Calculated properties

At the r²SCAN level, the (041) face of CsLaCdS3 (space group Cmcm, no. 63) (remark: perhaps lowered by a distortion) shows a surface energy σ of 0.41 J m⁻².
At the r²SCAN level, the (111) face of Mn3Co4Ge6 (space group Cmm2, no. 35) shows a surface energy σ of 1.32 J m⁻².
According to r²SCAN, the (100) face of TbScS3 (space group Pnma, no. 62) has a surface energy σ of 0.85 J m⁻².
At the r²SCAN level, the (20-21) surface of CaAl2Si2-type BaMg2As2 (space group P-3m1) shows a surface energy σ of 0.64 J m⁻².
According to r²SCAN, the (10-11) surface of Nb6Zn7 (space group R-3m) has a surface energy σ of 2.19 J m⁻².
According to r2SCAN+U, the (010) face of Ni5HfO4(BO3)2 (space group Pnma, no. 62) has a surface energy σ of 1.36 J m⁻².
At the r2SCAN+rVV10 level, the (20-1) face of Cu2ZnIn2S5 (space group Cm, no. 8) shows a surface energy σ of 0.73 J m⁻².
At the r²SCAN level, the (112) face of MgBe15Sn16P32 (space group P-4, no. 81) (remark: may be polar) shows a surface energy σ of 1.04 J m⁻².
According to r2SCAN+rVV10, the (010) face of Sr3Zn4Ge4 (space group Immm, no. 71) has a surface energy σ of 1.09 J m⁻².
At the r²SCAN level, the (011) surface of YNiAg (space group Cmcm) (no spin) shows a surface energy σ of 1.17 J m⁻².
According to r²SCAN, the (112) face of Y8WNi8Bi7 (space group F-43m, no. 216) has a surface energy σ of 1.21 J m⁻².
According to r2SCAN+rVV10, the (103) surface of Ca4In2O (space group I41/amd) has a surface energy σ of 0.95 J m⁻².
At the r²SCAN level, the (10-13) face of YNiP (space group P6_3/mmc, no. 194) (no spin) shows a surface energy σ of 1.64 J m⁻².
At the r2SCAN+D4 level, the (001) face of Nb2WSe2S4 (space group Cm, no. 8) shows a surface energy σ of 0.17 J m⁻².
According to r²SCAN, the (10-11) face of Y2Rh3Ge (space group R-3m, no. 166) has a surface energy σ of 1.64 J m⁻².
According to r2SCAN+rVV10, the (001) face of HgGeSe (space group P2_1/m, no. 11) (another cut) has a surface energy σ of 0.42 J m⁻².